Calculated properties

Within DFT (r2SCAN), SrCuZn₂ (No. 160) is found to have a number of electrons in occupied 3d states per Cu atom of 9.8, an occupied Cu 3d band center relative to the Fermi level of -3.14 eV, a number of electrons in occupied 3d states per Zn atom of 10 and an occupied Zn 3d band center relative to the Fermi level of -7.45 eV.
LaNi₂ (No. 141) was studied in DFT (r2SCAN), where its number of electrons in occupied 5d states per La atom equals 2.3, its occupied La 5d band center relative to the Fermi level equals -2.41 eV, its number of electrons in occupied 4f states per La atom equals 0.2, its occupied La 4f band center relative to the Fermi level equals -1.72 eV, its number of electrons in occupied 3d states per Ni atom equals 8.9 and its occupied Ni 3d band center relative to the Fermi level equals -1.81 eV.
Ba₂In₃Ge₂ (No. 12) was studied in DFT (r2SCAN), where its number of electrons in occupied 5p states per Ba atom equals 5.9, its occupied Ba 5p band center relative to the Fermi level equals -13.78 eV, its number of electrons in occupied 5s states per In atom equals 1.4, its occupied In 5s band center relative to the Fermi level equals -4.79 eV, its number of electrons in occupied 5p states per In atom equals 2.0 and its occupied In 5p band center relative to the Fermi level equals -2.61 eV.
Mg6Pd5Sn (Immm) was studied in DFT (r2SCAN), where its number of electrons in occupied 4d states per Pd atom equals 9.6, its occupied Pd 4d band center relative to the Fermi level equals -3.10 eV, its number of electrons in occupied 5s states per Sn atom equals 1.7, its occupied Sn 5s band center relative to the Fermi level equals -7.66 eV, its number of electrons in occupied 5p states per Sn atom equals 3.8 and its occupied Sn 5p band center relative to the Fermi level equals -3.19 eV.
Within DFT (r2SCAN), LaScSi4 (Pbam) is found to have a number of electrons in occupied 3p states per Si atom of 2.9 and an occupied Si 3p band center relative to the Fermi level of -4.06 eV.
CrFe₁₄Ge (No. 65) was studied in DFT (r2SCAN), where its number of electrons in occupied 3d states per Cr atom equals 5.0, its occupied Cr 3d band center relative to the Fermi level equals -3.13 eV, its number of electrons in occupied 3d states per Fe atom equals 6.8, its occupied Fe 3d band center relative to the Fermi level equals -2.54 eV, its number of electrons in occupied 4s states per Ge atom equals 1.5 and its occupied Ge 4s band center relative to the Fermi level equals -10.03 eV.
Within DFT (r2SCAN), ScZrPdIn (No. 99) is found to have a number of electrons in occupied 3d states per Sc atom of 1.8, an occupied Sc 3d band center relative to the Fermi level of -2.21 eV, a number of electrons in occupied 4d states per Zr atom of 3.0, an occupied Zr 4d band center relative to the Fermi level of -1.79 eV, a number of electrons in occupied 4d states per Pd atom of 9.2 and an occupied Pd 4d band center relative to the Fermi level of -3.76 eV.
Rb₃VTeSe₃ (No. 160) was studied in r²SCAN+rVV10, where its number of electrons in occupied 4p states per Rb atom equals 6.0, its occupied Rb 4p band center relative to the valence band maximum equals -10.59 eV, its number of electrons in occupied 3d states per V atom equals 3.7, its occupied V 3d band center relative to the valence band maximum equals -1.83 eV, its number of electrons in occupied 5s states per Te atom equals 1.8 and its occupied Te 5s band center relative to the valence band maximum equals -9.54 eV.
CuZn₂AsO₆ (No. 15) was studied in DFT (r2SCAN), where its number of electrons in occupied 4p states per As atom equals 1.1, its occupied As 4p band center relative to the valence band maximum equals -6.14 eV, its number of electrons in occupied 2p states per O atom equals 5.1 and its occupied O 2p band center relative to the valence band maximum equals -3.42 eV.
Within DFT (r2SCAN), ScZrCo₁₀ (No. 47) is found to have a number of electrons in occupied 3d states per Sc atom of 1.9, an occupied Sc 3d band center relative to the Fermi level of -2.39 eV, a number of electrons in occupied 4d states per Zr atom of 3.1, an occupied Zr 4d band center relative to the Fermi level of -2.76 eV, a number of electrons in occupied 3d states per Co atom of 7.8 and an occupied Co 3d band center relative to the Fermi level of -2.89 eV.
CrP₃O₉ (No. 15) was studied in r²SCAN+U, where its number of electrons in occupied 3d states per Cr atom equals 4.0, its occupied Cr 3d band center relative to the valence band maximum equals -2.10 eV, its number of electrons in occupied 3p states per P atom equals 1.0, its occupied P 3p band center relative to the valence band maximum equals -6.39 eV, its number of electrons in occupied 2p states per O atom equals 4.9 and its occupied O 2p band center relative to the valence band maximum equals -3.76 eV.
CoS₂ (No. 58) was studied in DFT (r2SCAN), where its number of electrons in occupied 3d states per Co atom equals 7.7, its occupied Co 3d band center relative to the Fermi level equals -2.18 eV, its number of electrons in occupied 3p states per S atom equals 4.3 and its occupied S 3p band center relative to the Fermi level equals -5.23 eV.